r2SCAN meta-GGA gives interstitial Zn at the Ga core of the 30° Shockley partial in GaSb in F-43m (Burgers vector 1/6⟨112⟩, line along ⟨110⟩, glide plane (111), core structure: glide set, with its core atoms paired along the line, one defect per 17.3 Å of line) a nearest-neighbor distance of Zn at the dislocation core, charge state 0 of 2.61 Å, a Löwdin atomic charge of Zn at the dislocation core (defect charge state 0) of 1.17 e, a separation between the most favourable binding site and the centre of the dislocation core in charge state 0 of 3.5 Å and a Voronoi excess volume, before segregation, of its most favourable core site at charge 0 of 3.2 %.